Calculations on an O vacancy holding two H in amorphous Ga-Zn oxide (Ga:Zn = 1:2) (mean over sites) with HSE06 (relaxed in HSE06) (remark: a learned potential made the glass; not checked against measurements; the RPA puts such levels lower in energy) yield a (2+/0) defect level below the bottom of the conduction band of 0.06 eV and an E_CBM − ε(+2/0), with any energy-lowering hop made in each charge state of 0.11 eV.
Calculations on a freestanding Hf0.5Zr0.5O2 membrane with (010) faces and 6 cation layers, derived from the monoclinic P21/c polymorph (Hf and Zr in alternate planes, 1×2 cell, bare) with one-shot HSE06 on r2SCAN+rVV10 orbitals and geometries (remark: this method missed its lab check; the k-mesh can miss a band edge) yield an ionization energy (IE) from the bulk VBM to the mean vacuum level of the two faces of 8.90 eV.
With r2SCAN with HSE06 band edges, we obtain for a Si_La center in A-type La2O3 (with the pure elements as reservoirs) (remark: not checked against measurements) an energy of defect formation with the Fermi level at the gap centre of 1.82 eV and a preferred defect charge q with the electron chemical potential at mid-gap of 1 e.
With ωB97M-V//ωB97X-D3(BJ), we obtain for gaseous SeOCl2 (name: dichlorooxoselenium) an adiabatic electron affinity (EA_a) of 2.85 eV.
With r2SCAN-D4//ωB97X-D3(BJ), we obtain for the gas-phase ion-pair formation e⁻ + RuCpH(CO) → RuCp(CO)⁺ + H⁻ + e⁻ (remark: not checked against measurements) a 0 K thermochemical threshold energy of 8.89 eV.
Calculations on cyclo[CH2CH2CH2CH2CH2CH2] adsorbed on Ru/Si-terminated CsCl-type RuSi(110) with detailed balance with unit sticking on optB88-vdW//rev-vdW-DF2 (remark: the same calculation in rev-vdW-DF2 missed its lab check on binding energies) yield a log₁₀ of the desorption rate coefficient in s⁻¹ at 200 °C of 9.0, a log₁₀ of the desorption rate coefficient in s⁻¹ at 300 °C of 10.1 and a log₁₀ of the desorption rate coefficient in s⁻¹ at 400 °C of 10.8.
Calculations on an In atom (bonded to 6 O; to 5 O without the defect; 3.31 Å from the defect) at interstitial H (charge -1; as H on metal; nearest metals In at 1.8 Å, In at 2.1 Å, Zn at 2.3 Å, In at 3.2 Å and In at 3.3 Å) in amorphous In-Ga-Zn oxide (In:Ga:Zn = 5:1:3) with DFT (r2SCAN) (remark: not checked against measurements; a learned potential made the glass; usually not the lowest form at this charge; includes a lasting rearrangement of the glass; without the cell's charged background, about 0.2 eV higher per unit of positive charge; with the core hole its sign may differ) yield an initial-state indium 1s core-electron binding energy minus its mean value in the film without defects of 0.03 eV and a change in the atom's initial-state In 1s binding energy on introducing the defect of -0.02 eV.
With scalar-relativistic PBE0, we obtain for the Te + Au system (two neutral atoms in free space) (lowest electronic state found, classical scattering by the repulsive part of the potential, by centre-of-mass energy) (remark: not checked against measurements) a diffusion cross section at 100 eV of 5.77 Å², a diffusion cross section at 300 eV of 3.86 Å², a diffusion cross section at 1000 eV of 2.25 Å² and a diffusion cross section at 3000 eV of 1.26 Å².
Calculations on V2H (I41/amd) (r2SCAN structure) with HSE06 + Boltzmann transport with a constant mean free path (remark: the same calculation in r2SCAN missed its lab check) yield an ordinary RH (B ∥ a, B → 0, 295 K) of 0.729 ×10⁻¹⁰ m³/C, a low-field ordinary Hall coefficient RH at 295 K for B ∥ c of 2.14 ×10⁻¹⁰ m³/C and an orientationally averaged weak-field ordinary Hall coefficient at 295 K of 1.20 ×10⁻¹⁰ m³/C.
Calculations on splitting of CH3NH2* into co-products CH3* and NH2* on the (110) face of molybdenum with RPBE//rev-vdW-DF2 (remark: a lower path, on which other bonds change too, may exist; probably too high; only an estimate, as no saddle converged) yield a transition-state energy relative to the adsorbed reactant of 1.76 eV and an energy of the activated complex relative to the reactant in the gas phase of 1.11 eV.
Calculations on amorphous SiO2 bearing 4.1 OH per nm², with adsorbed RuO4 (coverage 0.69 per nm², intact) with r2SCAN+rVV10 (remark: one small patch, and a learned potential made the glass; the surface is metastable, as it has a lower form) yield a net charge of the adsorbed species by Bader partitioning of -0.02 e and a ΔE_vac on adsorption of -0.03 eV.
With hybrid DFT (HSE06), we obtain for V_O with 2 added F near the a-Al2O3/a-SiO2 interface (1.2 Å into the amorphous Al2O3 from interface 1) (remark: one site in one model; a nearby site is lower; a lower state of another sort isn't counted; includes a wider rearrangement of the stack; a lower structure may be missing; not checked against measurements) a F binding energy, positive when bound, referenced to 2 separate F_i 5.1 Å into a-Al2O3, EF at the VBM of a-Al2O3 of -1.20 eV and a BE (positive if bound) vs. 2 separate interstitial F 5.1 Å into a-Al2O3, EF at the a-Al2O3 gap centre of 3.06 eV.